Pd2PtAl (P4/mmm) by r2SCAN meta-GGA → θ$_{D}$ from the mean sound velocity 310.4 K